DFT results

We ran LDA on CuLa<sub>2</sub>Ge (Fm-3m, no. 225) and found that its formation energy is -0.4 eV per atom.